Zn2Ti3O8 (space group P21/c, no. 14)
functional: r2SCAN
volume: 10 Å³ per atom

Ba4AsTe2Br (space group I4/mmm, no. 139)
functional: r2SCANh
volume: 42 Å³ per atom

Ca4CdO5 (space group I4/mmm, no. 139)
functional: r2SCAN
volume: 14 Å³ per atom

RbHf4N5 (space group R3m, no. 160)
functional: r2SCAN
volume: 13 Å³ per atom

LiSrAl2N3 (space group C2/m, no. 12)
functional: HSE06
volume: 12 Å³ per atom

Ta2Ni3Pd3 (space group P4mm, no. 99)
functional: r2SCAN
volume: 14 Å³ per atom

Hf4Zr2N5 (space group C2/m, no. 12)
functional: r2SCAN
volume: 13 Å³ per atom

Co3Pt (space group Pmma, no. 51)
functional: r2SCAN
volume: 12 Å³ per atom

AlRuO4 (space group Cmmm, no. 65)
functional: r2SCAN
volume: 10 Å³ per atom

Ni12In6TaTe12 (space group P-1, no. 2)
functional: r2SCAN+rVV10
volume: 20 Å³ per atom

spinel CdIn2Se4 (space group Fd-3m)
functional: r2SCAN
volume: 27 Å³ per atom

Na2CaMn2GeV2O12 (space group I41/acd)
functional: r2SCAN
volume: 12 Å³ per atom

NaCuZnSiS4 (space group I-4, no. 82)
functional: r2SCAN
volume: 20 Å³ per atom

NaGeP (space group P63mc, no. 186)
functional: r2SCAN+rVV10
volume: 21 Å³ per atom

Ba35GdGe16O4 (space group Pm)
functional: r2SCAN
volume: 36 Å³ per atom

TlBa22BiTh8S56 (space group Cm, no. 8)
functional: r2SCAN+rVV10
volume: 28 Å³ per atom